DFT results

1. initially bare GaAs(110), then modified (added Cl: 5.9 per nm²), recoil ejection of GaCl from the surface, kick along the outward normal to the group GaCl as a whole, which has 2 Ga-As and 1 Ga-Cl bonds to the surface and whose Ga lies 1.95 Å below the highest atom, 1.35 nm² cell at 0 K, one trajectory after a recoil of 4.296 eV: r²SCAN molecular dynamics force pulling the GaCl fragment back toward the surface at 21.09 fs 2.16 eV/Å, force pulling the GaCl fragment back toward the surface at 42.07 fs 2.42 eV/Å, force pulling the GaCl fragment back toward the surface at 66.58 fs 1.98 eV/Å, force pulling the GaCl fragment back toward the surface at 102.31 fs 0.88 eV/Å, force pulling the GaCl fragment back toward the surface at 151.43 fs 0.16 eV/Å, force pulling the GaCl fragment back toward the surface at 205.01 fs 0.14 eV/Å